DFT results

compound, symmetry, case, functional, remark, result
ordered InAs0.8Sb0.2, I-4, applied [001]–[110] shear of +3.6%, PET-OMat-S (machine-learned potential), -, lowest optical phonon frequency at Γ (imaginary shown as negative) 52.69 cm-1
La3GeTe2, P-3m1, -, PET-OMAD-S (machine-learned potential), -, lowest optical phonon frequency at Γ (imaginary shown as negative) 76.09 cm-1
NaGeO6I, P312, -, HSE06, -, lowest optical phonon frequency at Γ (imaginary shown as negative) 144.1 cm-1
Zr4Ta4CuAu3, I4mm, -, r2SCAN, -, lowest optical phonon frequency at Γ (imaginary shown as negative) 57.71 cm-1
ordered Cd0.2Zn0.8Se0.8Te0.2, Imm2, pressure: 0.5 GPa, r2SCAN, -, lowest optical phonon frequency at Γ (imaginary shown as negative) 35.49 cm-1
wurtzite GaAs, P63mc, applied [0001]–[11-20] shear of +6.75%, r2SCAN, -, lowest optical phonon frequency at Γ (imaginary shown as negative) 60.29 cm-1
Na2LiInBr2Cl4, P1, -, r2SCAN, -, lowest optical phonon frequency at Γ (imaginary shown as negative) 50.76 cm-1; ⟨ε_∞⟩ 2.728; static refractive index n(0) averaged over directions 1.651
ordered Cs0.5Na0.5InBr2, P2/m, -, MACE-MPA-0 (machine-learned potential), -, lowest optical phonon frequency at Γ (imaginary shown as negative) -44.88 cm-1
Mo2MnVPt4, Cmmm, on the lattice of Ta2MnVPt4, PBEsol, -, lowest optical phonon frequency at Γ (imaginary shown as negative) 78.08 cm-1
TiIr2Al, Fm-3m, -, PET-OMAD-S (machine-learned potential), -, lowest optical phonon frequency at Γ (imaginary shown as negative) 131.6 cm-1
Ag2BC2, I4/mmm, -, r2SCAN, -, lowest optical phonon frequency at Γ (imaginary shown as negative) 39.07 cm-1
Co2Si, Fm-3m, on the lattice of Ir2Si, HSE06, doubtful, lowest optical phonon frequency at Γ (imaginary shown as negative) 160.3 cm-1
ZrNi5, Cmmm, uniaxial strain ∥ [010]: +1.6%, EAM (force field), -, lowest optical phonon frequency at Γ (imaginary shown as negative) 129.5 cm-1
ordered Ga0.25Al0.75N, R-3m, uniaxial strain ∥ [1-100]: -1.5%, PBEsol, -, "lowest optical phonon frequency at Γ (imaginary shown as negative) 147.3 cm-1; κ_l,avg (300 K) 20.84 W m-1 K-1; 300 K lattice thermal conductivity (LTC) transverse to the c axis 25.11 W m-1 K-1; lattice thermal conductivity in the c direction at 300 K 12.29 W m-1 K-1; mean phonon thermal conductivity κ_ph at 300 K, excluding phonon-isotope scattering 20.97 W m-1 K-1"
Ge3Si11, R3m, uniaxial strain ∥ [1-100]: +0.8%, HSE06, -, lowest optical phonon frequency at Γ (imaginary shown as negative) 56.03 cm-1
WVGe2Si2, Cm, -, SevenNet-0 (machine-learned potential), -, lowest optical phonon frequency at Γ (imaginary shown as negative) 93.54 cm-1
ordered Sn0.5Ge0.5, P3m1, -, HSE12s, -, lowest optical phonon frequency at Γ (imaginary shown as negative) 39.76 cm-1
Rb5LiSOTe, P4mm, -, r2SCAN, -, lowest optical phonon frequency at Γ (imaginary shown as negative) 34.87 cm-1; ⟨ε_∞⟩ 2.966; static refractive index n(0) averaged over directions 1.722
In7NSb6, R3m, -, SevenNet-l3i5 (machine-learned potential), -, lowest optical phonon frequency at Γ (imaginary shown as negative) -42.04 cm-1
CsLiSO4, F-43m, -, r²SCAN+D4, -, lowest optical phonon frequency at Γ (imaginary shown as negative) 63.31 cm-1; ⟨ε_∞⟩ 2.276; static refractive index n(0) averaged over directions 1.509; birefringence (n_e − n_o) 0.000
Ti3MoRu2, P4/mmm, on the lattice of Zr3MoRu2, r2SCAN, -, lowest optical phonon frequency at Γ (imaginary shown as negative) 79.11 cm-1
Sr2OIBr, Ima2, under biaxial strain of +1.5% in the (100) plane, PBEsol, -, lowest optical phonon frequency at Γ (imaginary shown as negative) 32.11 cm-1; ⟨ε_∞⟩ 3.749; static refractive index n(0) averaged over directions 1.936
MnCu2Al, Fm-3m, cell parameters taken from MnNi2Al, HISS, -, lowest optical phonon frequency at Γ (imaginary shown as negative) 164.7 cm-1
Hf2PtPd, Amm2, -, MACE-MPA-0 (machine-learned potential), -, lowest optical phonon frequency at Γ (imaginary shown as negative) 88.61 cm-1